Simulation summary

Calculations on CHCCHCHCHO adsorbed on the Pt(111) surface with RPBE//rev-vdW-DF2 (remark: the same calculation in rev-vdW-DF2 missed its lab check) yield an energy of adsorption (negative = exothermic) of -1.43 eV and an energy of formation from CH<sub>4</sub>(g), H<sub>2</sub>O(g) and H<sub>2</sub>(g) of 8.07 eV.
With PBEsol ΔSCF on r2SCAN+rVV10 geometries, we obtain for a surface Ga atom (bonded to 4 O, and to N of the adsorbate; 1.1 Å below the adsorbate-free surface's top heavy atom) beside the adsorbed product of the step O-Ga(NMe2)2* + H2O → O-Ga(NMe2)(OH)* + HNMe2 (earlier: Ga(NMe2)3 monomer binds at O-H and loses NMe2 as HNMe2) on amorphous InGaZnO<sub>4</sub> with 6.9 OH groups/nm² (coverage 0.86 per nm²) (remark: its lab check passed, but had no case like this; one small patch, and a learned potential made the glass; the surface is metastable, as it has a lower form; the product may have lower forms) a Ga 2p3/2 core-level shift with respect to the substrate line of 0.29 eV.
With r2SCAN on HSE06 geometries, we obtain for Al on Ga's site next to Mn on Ga's site in wurtzite GaN (space group P63mc) (charge -1, spin 5/2, about C1 symmetry, nucleus: Ga with 4 N at 1.91 to 1.96 Å, 3.18 Å from the atom with the most spin) (remark: the isotropic part lacks core polarization; in a test radical the isotropic part was over 25% off the all-electron value) an isotropic hyperfine parameter a(⁶⁹Ga) of 9.97 MHz and an anisotropic part (A∥ − a<sub>iso</sub>)/2 of the ⁶⁹Ga hyperfine interaction of 0.60 MHz.
With DFT (r2SCAN), we obtain for the P<sub>Si</sub>-Mg<sub>Si</sub> associate in α-quartz SiO<sub>2</sub> (space group P3<sub>2</sub>21) (net spin 1 μB at charge 0 and 0 μB at charge -1) (remark: such values missed their lab check) a FWHM at 0 K of the luminescence from electron capture by a centre of charge 0 of 0.56 eV and a FWHM at 0 K of the luminescence from hole capture by a centre of charge -1 of 0.53 eV.
Calculations on the H<sub>i</sub>-Mg<sub>Zr</sub> associate in monoclinic ZrO<sub>2</sub> (space group P2<sub>1</sub>/c) (charge 0, spin 1/2, about C1 symmetry, nucleus: O with 1 Mg at 2.12 Å and 3 Zr at 2.15 to 2.26 Å, 2.61 Å from the atom with the most spin) with r2SCAN on HSE06 geometries (remark: this charge is never the stable one) yield a Voronoi spin population of the atom of 0.035 electrons.
With DFT (r2SCAN), we obtain for Ir-site K in amorphous Ir<sub>45</sub>Ta<sub>55</sub> (mean over sites) (remark: a learned potential made the glass) a net Bader charge of K of 0.48 e, a V<sub>B</sub>(K) of 12.8 Å^3, a local moment on the K atom of 0 μB and a distance between K and the closest atom of 2.69 angstrom.
With r2SCAN on HSE06 geometries, we obtain for the Pt<sub>C</sub> defect in cubic diamond (C) (charge +1, spin 1/2, about C3v symmetry, nucleus: C with 4 C at 1.50 to 1.56 Å and 1 Pt at 2.52 Å, 1.5 Å from the atom with the most spin, mean of 3 alike) (remark: in a test radical the isotropic part was over 25% off the all-electron value) an isotropic ¹³C hyperfine coupling constant of -18.5 MHz and a dipolar part of the ¹³C hyperfine interaction, (A∥ − A<sub>iso</sub>)/2 of 1.00 MHz.
With r2SCAN+rVV10, we obtain for the band of the N-H stretch of weakly hydrogen-bonded NH bonded to two Si (one mode per cell) at the reacting site after the step Ru(dmbd)(CO)3 → Ru(dmbd)(CO)2* + CO (dmbd = 2,3-dimethylbutadiene) on (0001) surface of β-Si<sub>3</sub>N<sub>4</sub> bearing 6.0 NH<sub>2</sub> and 6.0 NH per square nanometer (1.5 nm² cell) (remark: the product may have lower forms) an average bond length for the stretching mode of 1.017 angstrom, a Cartesian harmonic force constant k coupling the two atoms along their bond of 39.5 eV/Å² and a hydrogen-bonding distance r(H···N) of 2.37 angstrom.
With DFT (r2SCAN), we obtain for MgZnO<sub>2</sub>:Sb (space group Pmc2₁) with Sb substituting 6.25% of Zn, [Sb_Zn] = 1.3×10²¹ cm⁻³ (ordered alloy, periodic array of neutral dopants, at the undoped r2SCAN lattice, site symmetry m) (remark: not checked against measurements; another form is close in energy, and other methods may prefer it) a Δa/a₀ on relaxing the cell of 0.370 %, a strain along the b lattice vector with the cell unconstrained of 0.469 %, a c-axis lattice strain upon cell relaxation of 0.979 %, a (Δa/a)/N<sub>dopant</sub> of 4.58 Å^3 and a calculated shift in band-gap energy when only the dopants' lattice strain is included of -0.066 eV.
Calculations on cleavage fracture on (100) planes in AlSb (space group F-43m) (with a stepped cut in a cell of 6.18 × 6.18 Å) with HSE06 on r2SCAN geometries (remark: not checked against measurements; the clean faces are a reconstruction, which may need heat to form; may depend on the slab's thickness) yield an ideal work of separation to form two relaxed surfaces in the most favorable configuration found with r2SCAN of 1.699 J m-2.
With harmonic transition-state theory on r2SCAN+rVV10//rev-vdW-DF2, we obtain for the reaction CH3OH* → CH3O* + H* on Mo(110) precovered with 3.6 PF3 per nm² (1.12 nm² cell) (remark: the same calculation in rev-vdW-DF2 missed its lab check on clean surfaces' barriers) a log10 of the forward rate constant in s⁻¹ at 200 °C of 9.7, a log10 of the forward rate constant in s⁻¹ at 300 °C of 10.3, a log10 of the forward rate constant in s⁻¹ at 400 °C of 10.8 and a log10 of the reverse reaction rate per site in s⁻¹ at unit coverages and 300 °C of -3.2.
With r2SCAN with HSE06 band edges, we obtain for the Au<sub>B</sub> defect in Al<sub>7</sub>BN<sub>8</sub> (space group Cm) (an ordered alloy) (remark: spin-orbit coupling matters here, and is left out; less sure for a partly filled d or f shell; the host's gap may be too narrow) a double acceptor level (−1/−2) above E<sub>v</sub> of 2.54 eV and a double acceptor level (−1/−2) below E<sub>c</sub> of 2.54 eV.